Simulation summary

Q: What does r2SCAN give for Cu at infinite dilution in C2 W1 Zr1 (R-3m)?
A: The heat of solution of Cu is 2.14 eV, the heat of solution of Cu at saturation is 2.14 eV, the change of volume by one atom of Cu is 9.0 Å³ and the excess of the heat at saturation over that from the element is 0.00 eV.

Q: What does r2SCAN+rVV10 give for the (0001) surface of Na2Hf6P3Te6 (P-31m)?
A: The work function is 1.71 eV.

Task: estimate the r2SCAN result for La7 Nb1 O48 Rh1 Sb8 Ti7 (P3).
Answer: volume 13.4 Å³/atom

Task: estimate the r2SCAN+rVV10 result for NaMg2Al2SbTe4 (C2).
Answer: bulk modulus 38 GPa